Calculations on a substitutional boron impurity at the hafnium site in monoclinic HfO2 (C1 geometry, q = 0) with HSE06 at r²SCAN's lattice yield a mean B–O distance (defect B to 3 O neighbours) of 1.378 Å.

With PBEsol on rescaled r²SCAN geometries, we obtain for a freestanding 0.44 nm thick membrane with (11-20) surface orientation, made of TaN (P-6m2) (thickness 3 ML, temperature 300 K, current direction [1-100]) (remark: not checked against measurements) a ballistic conductance per unit width G/W of 3.99 G₀/nm, a specific ballistic conductance G_b/A of 0.706 ×10¹⁵ S/m², a ratio of ballistic conductance per cross-sectional area to that of the bulk of 15.2, a bulk-normalized conductivity (CRTA, same τ as bulk) of 15.1 and a majority-spin fraction of the ballistic conductance of 45 %.

Calculations on one impact of a neutral 75 eV Ar atom on monolayer of MoS2 (incident along the normal, aimed at a point 0.1 Å from the middle of the widest gap between the top atoms, on a line that passes 1.73 Å from S at the top and 1.87 Å from S at the top, slab at 0 K, at the moment of the greatest force on the projectile) with RPBE on r²SCAN geometries (remark: not checked against measurements; one trajectory, not a mean) yield a potential energy with respect to the substrate at rest and the projectile at infinite separation of 13.35 eV.

Calculations on a substitutional yttrium impurity at the indium site in GaInZnO4 (R3m) (ordered supercell, charge state 0, isotropic average) with PBEsol (partly with r²SCAN force constants) + T-matrix and Boltzmann transport (remark: the same calculation in r2SCAN missed its lab check; the real, disordered material conducts heat much less well) yield a n_defect for a 10% reduction in κ_L at 300 K of 4.9e+20 cm⁻³.

With r²SCAN+rVV10, we obtain for La-doped wurtzite AlN with La on 8.33% of cation sites, confined to alternate (0001) planes (Al44La4N48 supercell, zero stress) (remark: this method missed its lab check) an electromechanical coupling coefficient k_t² of 4.5 %.

With r²SCAN+rVV10, we obtain for a freestanding Hf0.5Zr0.5O2 membrane with (110) faces and 10 cation layers, derived from the monoclinic P21/c polymorph (Hf planes alternating with Zr planes, no capping or adsorbates) (remark: not checked against measurements; the k-mesh can miss a band edge) an ionization energy (IE) on the side with the higher vacuum energy of 5.97 eV, an ionization energy of the surface with the lower vacuum level of 5.89 eV, an E_vac − E_CBM at the surface with the higher vacuum level of 1.88 eV, an electron affinity (EA) on the lower-vacuum-level side of 1.80 eV and a calculated E_g (counting any surface states) of 4.09 eV.

Calculations on a vacancy–hydrogen defect pair (Vac_{C}–H_{i}) in C (Fd-3m) (q = -1, S = 1, approx. C3v) with DD-PBE0 on HSE06 geometries (remark: such values missed their lab check; not corrected for spin contamination) yield a spin-spin contribution to the zero-field splitting D of 3115 MHz and an absolute value of the rhombic ZFS parameter E (spin-spin part) of 0.00 MHz.

With r²SCAN+rVV10, we obtain for wurtzite-type Al0.83Sc0.17N with gallium substituted on 16.7% of the cation sites (stress-free, one Al32Sc8Ga8N48 SQS, homogeneous ferroelectric reversal along the path through the layered-hexagonal nonpolar reference) a V/N_cation at the transition state of 21.00 Å³, an axial ratio c/a at the transition state of 1.275 and a calculated E_g (at the transition state) of 2.66 eV.

With transition-state theory on RPBE//r²SCAN+rVV10, we obtain for the reaction GeH4(g) → GeH3* + H* (dissociative adsorption) at two neighbouring atoms of a step's edge (bare Si and bare Si) on H-covered 4H-SiC(000-1) with bilayer steps, apart from the reacting sites (surface cell area 2.62 nm²) (remark: r2SCAN+rVV10 missed its lab check on barriers; a barrierless path may exist; a spin crossing wasn't calculated; a structure isn't fully relaxed; its electronic state is in doubt) a decadic logarithm of the rate per available site in 1/s, from the gas phase over the barrier, at 1 Torr and 1100 °C of 2.5, a decadic logarithm of the rate per available site in 1/s, from the gas phase over the barrier, at 1 Torr and 1350 °C of 2.7 and a decadic logarithm of the rate per available site in 1/s, from the gas phase over the barrier, at 1 Torr and 1600 °C of 2.9.

Calculations on the gas-phase reaction Ga(CH2Ph)Cl2 → GaCl2 + CH2Ph with a collision-limit estimate on r²SCAN-D4//PBE0-D3(BJ) (remark: not checked against measurements) yield a log10(k∞,max/s⁻¹) at 200 °C of -6.5, a log10(k∞,max/s⁻¹) at 300 °C of -1.9 and a log10(k∞,max/s⁻¹) at 400 °C of 1.3.

Calculations on gaseous Mo(NtBu)⁺ (quartet, cation of: (tert-butylimido)molybdenum) with ωB97X-D3(BJ) yield a ZPE correction of 3.451 eV.

With optB88-vdW//rev-vdW-DF2, we obtain for the reaction Ru(acac)* → Ru(CH3C(O)CC(CH3)O)* + H* on Al-terminated RuAl(100) (acac: acetylacetonate) (remark: this method puts whole depositions too far uphill) a reaction energy with each species adsorbed separately of 0.64 eV.